r2SCAN gives hexagonal Mo<sub>3</sub>Ti<sub>3</sub>Ge<sub>2</sub>Si in P-62m (remark: doubtful) a ρ<sub>ph</sub>(300 K) in the ab plane of 206.6 μΩ cm, a ρ<sub>ph</sub>(300 K) along c of 60.86 μΩ cm, a total EPC strength λ of 1.126 and an electronic mean free path ℓ at 300 K of 1.415 nm.

HSE06 predicts that BeCdSn2Sb4 in I-42m has a formation enthalpy of -0.06 eV per atom.

HSE06 gives rhombohedral Zn<sub>2</sub>PdBa in R-3m a volume per atom of 24.8 Å3/atom.

PBEsol+D3(BJ) predicts that monoclinic GaAlSSe<sub>2</sub> in Cc has an electron effective mass of 0.27 m0.

LDA predicts that VNi6Bi in P4/mmm (-2% biaxial strain in the (001) plane) has a ΔE vs. the undeformed cell of 8.233 meV atom⁻¹ and an avg. in-plane stress (+ = tension) of -6.009 GPa.

r2SCAN-L predicts that orthorhombic Pt<sub>5</sub>Mo in Cmmm (remark: doubtful: it includes the strain energy of another functional's geometry) has a formation enthalpy of -0.18 eV per atom.

PBEsol+D3(BJ) gives rock-salt CaO in Fm-3m a mean high-frequency relative permittivity of 3.887, a long-wavelength refractive index n<sub>∞</sub> averaged over polarisation directions of 1.972 and a birefringence Δn (n<sub>e</sub> − n<sub>o</sub>) of 0.000. Experimentally, it has an electronic permittivity of 3.27 and a refractive index of 1.84 (lime, average index).

r2SCAN predicts that monoclinic Ir<sub>3</sub>Mn in P2/m has a magnetic moment of 0.00 Bohr magnetons per atom.

LDA gives rhombohedral GaAuS<sub>2</sub> in R-3m a lowest optical phonon frequency at Γ (imaginary shown as negative) of 66.94 cm^-1.

PBEsol predicts that tetragonal CuAgBa<sub>2</sub>S<sub>4</sub> in P4/mmm has a D(E) averaged from about 0.2 eV below to about 0.2 eV above E<sub>F</sub> of 0.336 states/eV per atom, a G<sub>H</sub> of 27.38 GPa, an E<sub>VRH</sub> of 70.43 GPa, a Poisson's ratio (Voigt–Reuss–Hill average) of 0.286, a polycrystalline P-wave velocity of 4.377 km/s and an aggregate shear-wave velocity V<sub>S</sub> of 2.396 km/s.

r2SCAN-L predicts that tetragonal Al<sub>5</sub>N<sub>4</sub>As in I-4m2 has a volume per atom of 12.2 Å3/atom.

r2SCAN+D3(BJ)-ATM predicts that hexagonal ScCsS<sub>2</sub> in P6<sub>3</sub>/mmc has a volume per atom of 25.5 Å3/atom.

PBEsol predicts that trigonal TiCsO<sub>6</sub>I in P312 (-2% equibiaxial strain in (0001)) (remark: without LO-TO splitting) has a highest optical phonon frequency at Γ of 683 cm^-1.

MACE-MPA-0 (machine-learned potential) predicts that tetragonal Ru<sub>2</sub>W<sub>2</sub>GeSi<sub>7</sub> in P4mm has a G<sub>H</sub> of 91.02 GPa, an E<sub>VRH</sub> of 239.3 GPa, a C11 of 273.8 GPa, a C12 of 192.5 GPa, a C13 of 146.1 GPa and a C33 of 438.5 GPa.

PBEsol predicts that trigonal SnMg<sub>4</sub>SiO<sub>8</sub> in P3m1 has an electron effective mass of 0.41 m0.

rSCAN gives monoclinic PtBa<sub>4</sub>P in P2/m a calculated electronic band gap of 0.00 eV.

r2SCAN predicts that tetragonal AlInAg<sub>2</sub>Zn<sub>2</sub>Zr<sub>2</sub> in P-4m2 has a formation enthalpy of -0.14 eV per atom.

PBEsol gives triclinic PbSnGe<sub>2</sub>Si<sub>8</sub> in P1 (-1.2% equibiaxial strain in (010)) a volume per atom of 22.4 Å3/atom.

GFN1-xTB (tight binding) predicts that Bi3AlSe6 in R3m has a G<sub>H</sub> of 10.97 GPa, an E<sub>VRH</sub> of 30.36 GPa, a C11 of 70.69 GPa, a C12 of 49.17 GPa, a C13 of 29.28 GPa and a C33 of 50.24 GPa.

r2SCAN predicts that rhombohedral ZnAl<sub>2</sub>GeO<sub>6</sub> in R3 (at the lattice parameters of Sc<sub>2</sub>ZnGeO<sub>6</sub>) (remark: without LO-TO splitting) has a highest optical phonon frequency at Γ of 600 cm^-1.

PBEsol gives tetragonal Ga<sub>2</sub>GeTe in I-42d (pressure: 4 GPa) a volume per atom of 24.6 Å3/atom.

LDA predicts that trigonal Mg<sub>2</sub>SrH<sub>6</sub> in P-31m has a volume per atom of 12.3 Å3/atom.

rMS-RPBEl gives TiRhCuGa in F-43m (+2.4% biaxial strain in the (111) plane) a D(E) averaged from about 0.2 eV below to about 0.2 eV above E<sub>F</sub> of 0.755 states/eV per atom, an average Fermi velocity of 3.064 10⁵ m/s, a ΔE vs. the undeformed cell of 13.82 meV atom⁻¹ and an avg. in-plane stress (+ = tension) of 6.771 GPa.

vdW-DF2 gives LaAgOS in Cmme a formation enthalpy of -2.28 eV per atom.